Formula, Symmetry, System, experiment, Functional, Result
La3PdGa, Cmmm, -, -, DFT-r2SCAN, density ρ 6.89 g/cm3; E_compound − E_competing phases 59 meV per atom; cohesive energy (E_coh) 4.33 eV per atom; density of states at the Fermi level 1.26 per eV per atom
CuAl3PN5, P-42_1m, -, -, DFT-r2SCAN, V/N 10.0 Å3/atom
Cu3AuAl4O8, R-3m, -, -, DFT-r2SCAN, high-frequency dielectric constant ε∞ (r2SCAN) 5.82
LaNi5, P6/mmm, (21-31) surface, "LaNi5 (phase not stated): work function 3.47 eV (1200 to 1450 K, thermionic, at maximum emission current, thermionic emission)", DFT (LDA), work function Φ 4.19 eV
Cs12TiSn3Te12, P1, -, -, HSEsol, magnetic moment 0.00 Bohr magnetons per atom
BiHf3N2, P6_3/mmc, -, -, DFT-r2SCAN, bulk modulus B 156 GPa
LiBiSe2, R-3m, -, -, r²SCAN+rVV10, V/N 23.9 Å3/atom
Ba2Ni, C2/m, -, -, r²SCAN+rVV10, V/N 43.4 Å3/atom